Computed values

The (001) surface of orthorhombic Ti3CN2 (Cmcm) (8.5 Å film) was studied in HISS (remark: doubtful: it includes the strain energy of another functional's geometry), where its surface energy equals 1.6 J/m2.
The (100) surface of tetragonal LaRhNP (P4/nmm) (5.8 Å film) was studied in mBEEF (remark: doubtful: it includes the strain energy of another functional's geometry), where its surface energy equals 1.3 J/m2.
The (100) surface of tetragonal SrZnIn2Sn (I4mm) (4.7 Å film) was studied in DFT (PBEsol), where its surface energy equals 0.6 J/m2.
The (100) surface of tetragonal Li2HgSiSe4 (I-42m) (11.4 Å film) was studied in r2SCAN meta-GGA, where its surface energy equals 0.4 J/m2.
The (010) surface of monoclinic Hf2Mo3Si4 (P2_1/c) (6.7 Å film) was studied in PET-OMAD-S (machine-learned potential), where its surface energy equals 2.5 J/m2.
Within DFT (PBEsol), the (001) surface of tetragonal scheelite lutetium orthoniobate (5.4 Å film) is found to have a surface energy of 0.9 J/m2.
The (10-10) surface of trigonal Sc2Zn2O5 (P-3m1) (11.0 Å film) was studied in DFT (PBEsol), where its surface energy equals 1.2 J/m2.
The (110) surface of tetragonal La2InGa (P4/mmm) (5.4 Å film) was studied in MS-PBEl (remark: doubtful: it includes the strain energy of another functional's geometry), where its surface energy equals 0.8 J/m2.